Calculated properties

Within rev-vdW-DF2, the reaction Ir(C2H4)2(Cp)* → Ir(C2H4)(Cp)* + C2H4* on Ir(211) precovered with 1.6 (Cp) per nm² (A = 1.82 nm²) is found to have an Ir-C separation at the saddle point for the dissociating bond of 2.43 Å, a magnitude of the TS imaginary frequency with the slab atoms held fixed of 549 cm-1, a total net Bader charge of the adsorbed species in the TS geometry of -0.43 e and a ZPE correction to the forward barrier of -0.08 eV.